Calculated properties

We ran PET-OMAD-S (machine-learned potential) on Ti3NbMo2Al4 (P1, triclinic) and found that its volume is 15.7 Å³ per atom.

When Al4Se3S2 (C2/m) is calculated with MACE-MPA-0 (machine-learned potential), the volume is 19.9 Å³ per atom.

When SrPdP (P2_13, cubic) is calculated with r²SCAN, the volume is 22.1 Å³ per atom.

We ran r²SCAN on MgCd2ZnS4 (P-42m) and found that its volume is 23.1 Å³ per atom.